DFT results

DFT (r2SCAN) predicts that C2/m β-Ga₂O₃ with 4.17% Te-for-Ga substitution (1.6×10²¹ dopants per cm³) (ordered array of neutral impurities, 6 nearest-neighbor O, pure host's r2SCAN lattice, local symmetry Cs, spin-orbit coupling neglected) (remark: not checked against measurements; another form is close in energy, and other methods may prefer it) has a mean energy of the lowest minority-spin Te p level in the conduction band (above the valence band edge) of 4.52 eV, a bottom of the lowest minority-spin Te p level in the conduction band (above the valence band edge) of 4.22 eV, a top of the lowest minority-spin Te p level in the conduction band (above the valence band edge) of 4.72 eV, a filling of the lowest minority-spin Te p level in the conduction band of 0.0 % and a share on Te of the lowest minority-spin Te p level in the conduction band of 44 %.